{"compound": "Ir2Ni", "space_group": "I4/mmm, tetragonal", "method": "DFT-r2SCAN", "bare conduction-electron plasma energy Ep [eV]": 7.59, "smallest principal Drude plasma energy ħω_p [eV]": 7.34, "plasmonic quality factor −ε1/ε2 at 633 nm": 0.81, "opaque-surface solar absorptance α_sol [%]": 22, "T_lum (film thickness 10 nm) [%]": 13, "spectral width of the hyperbolic regime [eV]": 0.00}